{"formula": "h-BN", "sg": "P63/mmc", "case": "Mg on B's site, at the measured lattice, charge +1, spin 1, about C3v symmetry", "xc": "HSE06", "total spin population on the B atoms [electrons]": 0.05, "total spin population on the Mg atoms [electrons]": 0.00, "total spin population on the N atoms [electrons]": 1.95}
{"formula": "cubic C", "sg": "Fd-3m, no. 227", "case": "substitutional oxygen complexed with substitutional boron (O_C–B_C), q = 0, S = 1/2, approximate Cs symmetry", "xc": "r2SCAN on HSE06 geometries", "total spin population on the B atoms [electrons]": 0.00, "total spin population on the C atoms [electrons]": 0.91, "total spin population on the O atoms [electrons]": 0.09}